compound; symmetry; case; functional; remark; result
the gas-phase protolysis WCl6 + HN(CH3)2 → W(N(CH3)2)Cl5 + HCl; -; -; transition-state theory with Eckart tunneling on r2SCAN-D4//ωB97X-D3(BJ); the same calculation in ωB97M-V missed its lab check on rates; "common logarithm of the high-pressure limiting rate coefficient in cm³ molecule⁻¹ s⁻¹ at 100 °C -24.6; common logarithm of the high-pressure limiting rate coefficient in cm³ molecule⁻¹ s⁻¹ at 200 °C -22.5; common logarithm of the high-pressure limiting rate coefficient in cm³ molecule⁻¹ s⁻¹ at 300 °C -21.1; common logarithm of the high-pressure limiting rate coefficient in cm³ molecule⁻¹ s⁻¹ at 400 °C -20.1"
amorphous InGaZnO4; -; "O atom (of a hydroxyl; neighbours Zn at 1.99 Å (which has 4 O), In at 2.18 Å (6 O), Zn at 2.31 Å (5 O); H at 0.978 Å; 0.98 Å from the defect) at interstitial H (charge +1; as a hydroxyl; nearest metals Zn at 2.3 Å, In at 2.5 Å, Zn at 2.6 Å, Ga at 2.6 Å and Zn at 2.8 Å)"; HSE06 on r2SCAN geometries; "such values missed their lab check; a learned potential made the glass"; "NQCC C_Q for ¹⁷O -6.32 MHz; EFG tensor asymmetry 0.80"
α-Al2O3 (surface orientation (0001), no adsorbates); -; ordered monolayer of the carboxylic acid C12H24O3 (R-COOH → RCOO* + H*, R = 11-hydroxyundecyl, H* on a surface anion), molecular coverage 5.11 nm⁻², 1 per periodic cell; BEEF-vdW on rev-vdW-DF2 geometries; "this kind of calculation missed its lab check; such changes were mostly too negative"; work function shift ΔΦ on coating (vacuum-level step, excluding band bending) -1.06 eV
O_i (intralayer) in free-standing monolayer 2H-MoS2; -; -; HSE06; "the same atoms are lower as another defect; such sites, shapes and spins missed their lab check"; "spin magnetic moment per supercell, charge state -1 1 μB; nearest-neighbor O–Mo distance in charge state -1 1.94 Å; atomic charge of O by Bader partitioning, total charge -1 -1.11 e"
pristine Mo(110); -; "surface Mo atom (bonded to 10 Mo, and to C of the adsorbate; level with the adsorbate-free surface's top heavy atom) beside intact adsorbed CO, adsorbate coverage of 0.89 per nm²"; PBEsol ΔSCF on r2SCAN+rVV10 geometries; -; "Mo 3d5/2 binding energy (referenced to the Fermi level, calibrated to one measured line) 227.75 eV; Mo 3d5/2 chemical shift referenced to the substrate's own Mo 3d5/2 line -0.14 eV"
amorphous Ga-Zn-O with Ga:Zn = 5:1; -; "Ga atom (with a share of the trapped electrons; neighbours O at 1.87, 1.90 and 1.92 Å; nearest metal Ga at 2.47 Å; 3.35 Å from the defect) at interstitial H (charge -1; as a hydroxyl; nearest metals Ga at 2.4 Å, Ga at 2.4 Å, Zn at 2.9 Å, Ga at 2.9 Å and Ga at 3.3 Å)"; r²SCAN; "such values missed their lab check; a learned potential made the glass; metals trap two of the electrons, and in HSE06 such forms are almost never as stable as charge +1"; "⁷¹Ga quadrupole coupling C_Q (eQV_zz/h) 27.5 MHz; EFG tensor asymmetry 0.36"
gas-phase dissociative electron attachment e⁻ + ZrCp2 → ZrCp⁻ + Cp; -; -; ωB97M-V//ωB97X-D3(BJ); "not checked against measurements; spin-contaminated"; reaction threshold energy from thermochemistry at 0 K 4.28 eV
gas-phase reaction [Al(SH)3]2 → 2 Al(SH)3; -; -; CCSD(T)//PBE0-D3(BJ); not checked against measurements; ΔH_298K of dissociation 134.8 kJ/mol
N in place of O at the 180° domain wall on (010) in polar orthorhombic (Pca21) ZrO2; -; with the tetragonal pattern reversed and the polar layers in register, which is locally Pbca, charge -1, defect at (0.25, 0.25, 0.25) of the non-polar parent's cell, 4-fold O site, one defect per 54 Å² of wall, wall moving with oxygen crossing the cation plane; r2SCAN+rVV10; not checked against measurements; total barrier to moving the same area of domain wall with no defect present 0.656 eV
(CH3)2NNH2(ads) on Ni(111); -; -; RPBE//rev-vdW-DF2; the same calculation in rev-vdW-DF2 missed its lab check; "energy of adsorption (negative = exothermic) -0.17 eV; E_form (ref. CH4(g), NH3(g), H2(g)) 3.74 eV"
gold; Fm-3m; interstitial B atom; PBEsol + defect scattering theory; -; residual resistivity increase per at.% of defects, dilute limit 4.28 μΩ cm per at.%
gas-phase dissociation SiEtCl2⁺ → SiEtCl⁺ + Cl; -; -; ωB97M-V//ωB97X-D3(BJ); not checked against measurements; dissociation energy D_0 4.63 eV
rock salt AlN with Zn on 16.7% of the cation sites and Si on 16.7% of the cation sites; -; stress-free, one quasi-random Al32Zn8Si8N48 cell; PBEsol; not checked against measurements; lattice parameter a 4.065 Å
rock-salt TaC; Fm-3m; Sb on Ta's site; PBEsol; not checked against measurements; "relaxation volume 5.2 Å³; rate of change of formation energy with (001) in-plane biaxial tensile strain -185 meV/%; slope of defect formation energy vs. axial tensile strain, uniaxial stress in the [100] direction -79 meV/%"
an isolated pair of neutral Co and As atoms; -; lowest electronic state found, the interaction energy over the bare nuclei's repulsion; scalar-relativistic r2SCAN; not checked against measurements; "screening function at r = 0.6 Å 0.0365; screening function at r = 0.7 Å 0.0250; screening function at r = 0.8 Å 0.0170"
ZrO2 (polar orthorhombic, Pca2_1) co-doped with Gd on 6.25% and Ce on 3.12% of cation sites, with charge-compensating vacancies on 1.56% of the O sublattice; -; stress-free cell, one SQS of composition Zr29Gd2CeO63, uniform +P to -P reversal, polar ↔ spacer layers; PBEsol; not checked against measurements; "activation barrier for ferroelectric switching 31.4 meV per formula unit; energy of the polarization-reversed state with respect to the starting state, for a fixed dopant arrangement 21.2 meV per formula unit; spontaneous polarization P_s (half the switched charge along c) 45.0 μC/cm²"
C on S's site in free-standing monolayer WS2 (2H) under 2% biaxial tension; -; -; r2SCAN+rVV10; not checked against measurements; formation energy when neutral (from graphite and α-S) 3.79 eV
gas-phase reaction InMe3(OMe2) → InMe3 + Me2O; -; -; a collision-limit estimate on ωB97M-V//PBE0-D3(BJ); not checked against measurements; "log10 of the upper-bound first-order rate constant (s⁻¹) in the high-pressure limit at 200 °C 11.9; log10 of the upper-bound first-order rate constant (s⁻¹) in the high-pressure limit at 300 °C 12.9"
Ge dangling bond (backed by two Ge and one O) with B in place of the Ge near the interface of Al2O3 on Ge(001); -; interface 1 (Al2O3 on the upper Ge(001) face), 0.8 Å into the Ge; HISS; "one site in one model; the defect moves or rebonds away from this site; the same calculation in HSE06 missed its lab check"; "E(0/-1) − E_V, with E_V of Ge 0.59 eV; E(-1/-2) − E_V, with E_V of Ge 0.87 eV"
MeOH adsorbate on a clean MgO(100) surface; -; adsorbed without dissociation, 0.71/nm²; r2SCAN+rVV10; -; adsorption energy, defined as E(adsorbate/surface) − E(surface) − E(free adsorbate) -0.73 eV
interstitial F at the Σ9 (221)[1-10] symmetric tilt grain boundary in fluorite CoSi2; -; boundary loaded with 0.79 solute atoms per nm²; LAK + Landauer transport; "the same calculation in r2SCAN missed its lab check on pure metals' clean boundaries; the solute changed the boundary's structure; may not be converged"; "change in specific resistance relative to the clean grain boundary 0.5 fΩ m²; resistance–area product (RA) 2.55 fΩ m²; mean electron reflectivity 67.3 %; area-normalized Landauer conductance 0.2638 ×10¹⁵ S/m²"
amorphous SiO2 surface bearing 4.1 OH groups per nm²; -; "reaction [C8H11O2Si]* + Mo(CO)6 → [C8H11O2Si]Mo(CO)5* + CO at a full inhibitor layer of trimethoxy(phenyl)silane (bound by SiPh(OMe)3 + H* → SiC8H11O2* + CH4O; 2.1 per nm²), supercell area 1.45 nm², p_gas = 10 Pa"; transition-state theory on optB88-vdW//r2SCAN+rVV10; "not checked against measurements; one patch of a glass that a learned potential made; the slab has a lower form; with estimated vibrations"; "Arrhenius activation energy referenced to the adsorbed state at 250 °C 1.21 eV; log10 of the first-order rate constant for reaction of the adsorbed species, in s⁻¹, at 250 °C 1.4; log10(k_rev/s⁻¹) at 250 °C 8.2; E_a for desorption of the gaseous product (Arrhenius, 250 °C) 0.21 eV; log10 of the rate coefficient for desorption of the gaseous product in s⁻¹ at 250 °C 11.5; log10 of the probability of reaction per gas-surface collision at 250 °C -8.3"
self-trapped holes (peroxide, charge state +2) in amorphous Ga-Zn-O (Ga:Zn = 1:1); -; location: within a few Å of O (VBM site), original bonds: Zn 1.90 Å, Zn 1.91 Å, Zn 1.93 Å, Fermi level: CBM, reference: defect-free film; r²SCAN; "a learned potential made the glass; not checked against measurements, and a related check on crystals missed; one site in one model; the holes would rather be in the valence band"; formation energy at charge +2 3.90 eV
pristine Cu(111); -; C atom (bonded to 3 F and C) of intact adsorbed CF3COOH, adsorbate coverage of 1.14 per nm²; r2SCAN on r2SCAN+rVV10 geometries; a charge-transfer final state, so the main line may lie higher; "atoms-in-molecules (AIM) charge on C with the core vacancy present and its charge counted 0.86 e; screening electrons gained by the adsorbate with the core hole (Bader count, which overstates charge transfer) 0.76"
Br2 on unpassivated NiSi(010) in Pnma notation (short axis = b); -; coverage 0.89 per nm², reacted: split into 2 × Br (on Si), 1 Br-Br bond opened; r2SCAN+rVV10; "not checked against measurements; the thin slab distorts; the surface is metastable, as it has a lower form"; reactive adsorption energy E_ads vs. gas-phase adsorbate (more negative = stronger binding) -4.47 eV
Pca2_1 HfO2 (001) slab in vacuum (6 cation layers); -; 26 Å² surface cell with NH occupying 1 of the O sites on each side, polar along [001], faces identified by polarization as cut; r2SCAN on r2SCAN+rVV10 geometries; "not checked against measurements; the film left that phase as it relaxed, and what it became depends on the search; sensitive to the arrangement of H"; vacuum level (VL) offset of the +P face with respect to the −P face 0.00 eV
the aqueous cleavage of the Si-O bond of Si(OSi(OH)3)2F-OSi(OH)3 (a cluster model of SiO2) by H3PO4; -; 3 further explicit waters, etchant at 1 mol/L, associative path; ωB97M-V/SMD//B3LYP-D4; this method missed its lab check; "Gibbs energy of activation at 25 °C taken as the largest increase from the reactants or any preceding minimum 72.8 kJ/mol; base-10 logarithm of the per-bond Eyring rate in s⁻¹ at 25 °C and an etchant concentration of 1 mol L⁻¹ 0.0; log_10 of the per-bond second-order Eyring rate constant (M⁻¹ s⁻¹) at 25 °C in the dilute limit 0.0"
wurtzite ZnO; P63mc; interstitial O, charge +1, spin 1/2, about C1 symmetry, nucleus: Zn with 4 O at 1.97 to 1.98 Å, 2.92 Å from the atom with the most spin; r2SCAN on HSE06 geometries; -; "quadrupole coupling constant of ⁶⁷Zn -2.07 MHz; integrated spin magnetization in the atom's Voronoi volume 0.001 electrons"
Ge(100)-(2×1), with one H on each dimer atom; -; band of the Ge-H stretch of GeH bonded to three Ge (4 modes per cell) at the reacting site after the step Ge-H* + Hf(NEtMe)4 → Ge-Hf(NEtMe)3* + HNEtMe, 1.3 nm² cell; r2SCAN+rVV10; the product may have lower forms; "lower end of the band's harmonic frequency range 2022 cm-1; harmonic wavenumber of the highest mode in the band 2054 cm-1"
ZB gallium arsenide; -; defect pair of As-site N and a Ga vacancy defect, charge -2, spin 1/2, about C1 symmetry, nucleus: Ga with 4 As at 2.44 to 2.47 Å, 2.44 Å from the atom with the most spin; DD-PBE0 on HSE06 geometries; the isotropic part lacks core polarization; "⁶⁹Ga isotropic hyperfine coupling -25.0 MHz; axial hyperfine coupling constant b of ⁶⁹Ga (with A∥ = a + 2b) 2.10 MHz"
Mo3Al2C; P4132; cell and coordinates from the r²SCAN meta-GGA; r2SCAN with spin–orbit coupling + Boltzmann transport with a constant mean free path; not checked against measurements; "transverse orbital magnetoresistance Δρ/ρ at Bλ = 100 T nm (averaged over three axes) 4.9 %; transverse orbital magnetoresistance Δρ/ρ at Bλ = 1000 T nm (averaged over three axes) 110 %; three-axis-averaged longitudinal orbital magnetoresistance at Bλ = 100 T·nm 2.1 %; three-axis-averaged longitudinal orbital magnetoresistance at Bλ = 1000 T·nm 27 %"
bare (-111) surface of monoclinic ZrO2; -; "surface Zr atom (bonded to 6 O, and to F of the adsorbate; 1.6 Å below the adsorbate-free surface's top heavy atom; one of 2 alike) beside reacted ClF3 (split into ClF (on O and Zr) and 2 × F (on Zr)), adsorbate coverage of 0.75 per nm²"; PBEsol ΔSCF on r2SCAN+rVV10 geometries; "its lab check passed, but had no case like this; its calibration, in a metal, may not carry over; other products may be lower; less sure for a transition metal in a compound"; Zr 3d5/2 XPS peak position on a binding-energy scale zeroed at the adsorbate-free surface's vacuum level and calibrated with one measured line 186.47 eV